First-principles data

compound & case & theory & result \\
\hline
third intermediate in the aqueous cleavage of the Ge-Si bond of Ge(SiH3)F2-SiH3 (a cluster model of SiGe) by HF2⁻ & 3 further explicit waters, etchant at 1 mol/L, associative path; at this point: adduct & ωB97M-V/SMD//B3LYP-D4 & Wiberg bond index of the Ge–Si bond to the leaving group 0.87; IAO charge on the central Ge atom 1.09 e; partial charge on the leaving silicon from intrinsic atomic orbital analysis 0.32 e \\
first intermediate in the aqueous oxidation of the Ge-Si bond of GeH(SiH3)F-SiH3 (a cluster model of SiGe) by HO2⁻ & 3 further explicit waters, etchant at 1 mol/L, multistep oxidation; at this point: adduct & ωB97M-V/SMD//B3LYP-D4 & Wiberg bond index of the Ge–Si bond to the leaving group 0.97; IAO charge on the central Ge atom 0.53 e; partial charge on the leaving silicon from intrinsic atomic orbital analysis 0.43 e; Wiberg bond index of the newly formed Ge–O bond 0.23 \\
the third transition state in the aqueous oxidation of the Ge-Si bond of Ge(SiH3)(OH)2-SiH3 (a cluster model of SiGe) by H2O2 with NH3 & 3 further explicit waters, etchant at 1 mol/L, its parts already together, multistep oxidation; at this point: Ge-O forms, Si-O forms and O-O breaks & ωB97M-V/SMD//B3LYP-D4 & Wiberg bond index of the Ge–Si bond to the leaving group 0.05; IAO charge on the central Ge atom 0.44 e; partial charge on the leaving silicon from intrinsic atomic orbital analysis 0.98 e; WBI(Ge–O, forming) 0.12 \\
intermediate in the aqueous oxidation of the Ge-Si bond of GeH-Si at a corner of a ten-atom cage cut from silicon and capped with H, as on a (111) face, with Si elsewhere (a cluster model of SiGe) by HO2⁻ & 3 further explicit waters, etchant at 1 mol/L, multistep oxidation; at this point: with the bond whole & ωB97M-V/SMD//B3LYP-D4 & Wiberg bond index of the Ge–Si bond to the leaving group 0.42; IAO charge on the central Ge atom -0.36 e; partial charge on the leaving silicon from intrinsic atomic orbital analysis 0.69 e \\
first transition state in the aqueous oxidation of the Ge-Si bond of GeH-Si at a corner of a ten-atom cage cut from silicon and capped with H, as on a (111) face, with Si elsewhere (a cluster model of SiGe) by H2O2 & 3 further explicit waters, etchant at 1 mol/L, multistep oxidation; at this point: Si-O forms and 2 H transfers & ωB97M-V/SMD//B3LYP-D4 & Wiberg bond index of the Ge–Si bond to the leaving group 0.70; IAO charge on the central Ge atom -0.24 e; partial charge on the leaving silicon from intrinsic atomic orbital analysis 0.55 e \\
intermediate state in Ge-Si bond cleavage by OH⁻(aq) in SiGe represented by the cluster GeF3-SiH3 & 3 further explicit waters, etchant at 1 mol/L, associative path; at this point: adduct & ωB97M-V/SMD//B3LYP-D4 & Wiberg bond index of the Ge–Si bond to the leaving group 0.91; IAO charge on the central Ge atom 1.42 e; partial charge on the leaving silicon from intrinsic atomic orbital analysis 0.43 e; Wiberg bond index of the newly formed Ge–O bond 0.72 \\
intermediate in the aqueous oxidation of the Ge-Si bond of GeH3-SiH3 (a cluster model of SiGe) by HO2⁻ & 3 further explicit waters, etchant at 1 mol/L, multistep oxidation; at this point: with the bond whole & ωB97M-V/SMD//B3LYP-D4 & Wiberg bond index of the Ge–Si bond to the leaving group 0.72; IAO charge on the central Ge atom -0.02 e; partial charge on the leaving silicon from intrinsic atomic orbital analysis 0.71 e \\
the transition state in the aqueous cleavage of the Ge-Si bond of GeH2(SiH3)-SiH3 (a cluster model of SiGe) by acid hydrolysis with H3O⁺ & 3 further explicit waters, etchant at 1 mol/L, direct path with no adduct; at this point: Ge-O forms, Ge-Si breaks and 2 H transfers & ωB97M-V/SMD//B3LYP-D4 & Wiberg bond index of the Ge–Si bond to the leaving group 0.43; IAO charge on the central Ge atom 0.38 e; partial charge on the leaving silicon from intrinsic atomic orbital analysis 0.29 e; WBI(Ge–O, forming) 0.26 \\
the transition state in the aqueous cleavage of the Ge-Si bond of GeH2(SiH3)-SiH3 (a cluster model of SiGe) by water (helped by HF) & 3 further explicit waters, etchant at 1 mol/L, direct path with no adduct; at this point: Si-F forms, Ge-O forms, Ge-Si breaks and H transfer & ωB97M-V/SMD//B3LYP-D4 & Wiberg bond index of the Ge–Si bond to the leaving group 0.17; IAO charge on the central Ge atom 0.54 e; partial charge on the leaving silicon from intrinsic atomic orbital analysis 0.02 e; WBI(Ge–O, forming) 0.49 \\
the first transition state in the aqueous oxidation of the Ge-Si bond of Ge(SiH3)(OH)2-SiH3 (a cluster model of SiGe) by H2O2 with HF & 3 further explicit waters, etchant at 1 mol/L, its parts already together, multistep oxidation; at this point: Ge-F forms and 2 H transfers & ωB97M-V/SMD//B3LYP-D4 & Wiberg bond index of the Ge–Si bond to the leaving group 0.94; IAO charge on the central Ge atom 0.85 e; partial charge on the leaving silicon from intrinsic atomic orbital analysis 0.42 e; WBI(Ge–F, forming) 0.17 \\
the first transition state in the aqueous cleavage of the Ge-Si bond of Ge(SiH3)3-SiH3 (a cluster model of SiGe) by F⁻ & 3 further explicit waters, etchant at 1 mol/L, direct path with no adduct; at this point: Ge-F forms and Ge-Si breaks & ωB97M-V/SMD//B3LYP-D4 & Wiberg bond index of the Ge–Si bond to the leaving group 0.07; IAO charge on the central Ge atom 0.32 e; partial charge on the leaving silicon from intrinsic atomic orbital analysis -0.25 e; WBI(Ge–F, forming) 0.49 \\
transition state in the aqueous cleavage of the Ge-Si bond of GeH2(SiH3)-SiH3 (a cluster model of SiGe) by H2F3⁻ & 3 further explicit waters, etchant at 1 mol/L, direct path with no adduct; at this point: Ge-F forms, Ge-Si breaks and 2 H transfers & ωB97M-V/SMD//B3LYP-D4 & Wiberg bond index of the Ge–Si bond to the leaving group 0.14; IAO charge on the central Ge atom 0.63 e; partial charge on the leaving silicon from intrinsic atomic orbital analysis -0.06 e; WBI(Ge–F, forming) 0.51 \\
transition state in the aqueous cleavage of the Ge-Si bond of GeH(GeH3)2-SiH3 (a cluster model of SiGe) by HF & 3 further explicit waters, etchant at 1 mol/L, direct path with no adduct; at this point: Ge-F forms, Ge-Si breaks and H transfer & ωB97M-V/SMD//B3LYP-D4 & Wiberg bond index of the Ge–Si bond to the leaving group 0.46; IAO charge on the central Ge atom 0.19 e; partial charge on the leaving silicon from intrinsic atomic orbital analysis 0.60 e; WBI(Ge–F, forming) 0.06 \\
intermediate in the aqueous oxidation of the Ge-Si bond of GeH-Si at a corner of a ten-atom cage cut from silicon and capped with H, as on a (111) face, with Si elsewhere (a cluster model of SiGe) by H2O2 & 3 further explicit waters, etchant at 1 mol/L, multistep oxidation; at this point: with the bond whole & ωB97M-V/SMD//B3LYP-D4 & Wiberg bond index of the Ge–Si bond to the leaving group 0.69; IAO charge on the central Ge atom -0.24 e; partial charge on the leaving silicon from intrinsic atomic orbital analysis 0.56 e \\
transition state in the aqueous cleavage of the Ge-Si bond of Ge(OSiH3)3-SiH3 (a cluster model of SiGe under its native oxide) by water & 3 further explicit waters, in pure water, direct path with no adduct; at this point: Ge-O forms, Ge-Si breaks and H transfer & ωB97M-V/SMD//B3LYP-D4 & Wiberg bond index of the Ge–Si bond to the leaving group 0.12; IAO charge on the central Ge atom 1.74 e; partial charge on the leaving silicon from intrinsic atomic orbital analysis -0.26 e; WBI(Ge–O, forming) 0.73 \\
first transition state in the aqueous oxidation of the Ge-Si bond of Ge(SiH3)(OH)2-SiH3 (a cluster model of SiGe) by H2O2 with HCl & 3 further explicit waters, etchant at 1 mol/L, its parts already together, multistep oxidation; at this point: Si-O forms, Ge-Si breaks and 2 H transfers & ωB97M-V/SMD//B3LYP-D4 & Wiberg bond index of the Ge–Si bond to the leaving group 0.71; IAO charge on the central Ge atom 0.69 e; partial charge on the leaving silicon from intrinsic atomic orbital analysis 0.70 e \\